Calculated properties

At the rSCAN level, BaSr<sub>2</sub>CaSb<sub>2</sub>O (I4mm) shows an excess enthalpy over a mechanical mixture of I4mm BaSr<sub>3</sub>Sb<sub>2</sub>O and I4mm BaCa<sub>3</sub>Sb<sub>2</sub>O of 47.24 meV atom⁻¹.